A C atom (bonded to 3 H and Ga; one of 3 alike) of intact adsorbed GaMe3 on bare Ge(100) slab with p(2×2) dimer buckling (coverage 0.78 × 10¹⁴ cm⁻²) was studied in r2SCAN on r2SCAN+rVV10 geometries (remark: at best metastable, as a reacted form is lower), where its net Bader charge of the carbon atom in the ground state equals -0.37 e, its Q_Bader of C (final state, incl. core-hole charge) equals -1.21 e, its ΔN_Bader of the adsorbate (core-hole state minus ground state, overestimates charge transfer) equals 0.16 and its range of initial-state C 1s core-level shifts among like atoms (max − min) equals 0.25 eV. Within TASK, a-Al2O3/a-SiO2 interface with a nearby oxygen vacancy (in the amorphous SiO2, 1.7 Å away from interface 1) (remark: one site in one model; shallow levels aren't counted) is found to have a stable charge state at the a-Al2O3 VBM of 2 e and a stable defect charge for the Fermi level at the bottom of the conduction band of amorphous Al2O3 of 0.00 e. Within DD-PBE0 on HSE06 geometries, a Ti-for-Hf substitution in ferroelectric orthorhombic HfO2 (charge +2, spin 1, about C1 symmetry, nucleus: Ti with 7 O at 1.91 to 2.25 Å, part of the defect, 2.25 Å from the atom with the most spin) (remark: not checked against measurements; a lower, rearranged state exists; the electron may be partly the host's own) is found to have a nuclear quadrupole coupling constant CQ of ⁴⁷Ti of 32.5 MHz. Si,C-codoped wurtzite Al0.67Sc0.33N with 8.33% of the cation sites occupied by Si and 8.33% of the anion sites by C (0 GPa, one Al28Sc16Si4C4N44 quasirandom supercell, spatially uniform +P to −P switching through P6_3/mmc) was studied in HSE06 on r2SCAN+rVV10 geometries, where its calculated energy band gap (at the transition state) equals 2.40 eV. Within harmonic transition-state theory on optB88-vdW//rev-vdW-DF2, the reaction CCHCHCHCHC* → 2 CHCHC* on Si/Ti-terminated C54-TiSi2(131) (axes a < b < c) (remark: the same calculation in rev-vdW-DF2 missed its lab check on barriers) is found to have a base-10 logarithm of the forward reaction rate constant in s⁻¹ at 200 °C of 1.8, a base-10 logarithm of the forward reaction rate constant in s⁻¹ at 300 °C of 3.8, a base-10 logarithm of the forward reaction rate constant in s⁻¹ at 400 °C of 5.2 and a 300 °C reverse rate constant per site at unit coverages, log10(k/s⁻¹) of 0.8. the gas-phase dissociation CrO2(OiPr)2 → CrO(OiPr)2 + O was studied in B2GP-PLYP-D3(BJ)//ωB97X-D3(BJ) (remark: not checked against measurements; the double hybrid and the other functionals disagree; spin-contaminated), where its bond cleavage energy at 0 K equals 6.42 eV. A defect pair of an As-for-N substitution and a Mn-for-Ga substitution in hexagonal GaN (charge +1, spin 3/2, about Cs symmetry, nucleus: As with 1 Mn at 2.28 Å and 3 Ga at 2.30 to 2.31 Å, part of the defect, 2.28 Å from the atom with the most spin) was studied in r2SCAN on HSE06 geometries, where its quadrupole coupling constant e²qQ/h of ⁷⁵As equals 125 MHz and its spin-up minus spin-down electron count in the atom's Voronoi cell equals -0.126 electrons. Within rev-vdW-DF2, subsurface interstitial N under the Mo/Si-terminated tetragonal MoSi2(110) surface (the most weakly bound atom of an adsorbed layer of 5.6 N atoms/nm² (3 per cell), with the others left on the surface, most stable site up to 2.15 Å deep) (remark: this method missed its lab check on pure metals; metastable, as a structure with another adatom moved lies lower) is found to have an energy relative to adsorbed N of 0.98 eV.